Computed values

r²SCAN gives the (010) surface of CuSbS in Pnma (7.9 Å film) a surface energy of 0.40 J/m².
PET-OMAD-S (machine-learned potential) predicts that the (110) surface of TaAu2Cu in P4mm (8.1 Å film) has a surface energy of 1.73 J/m².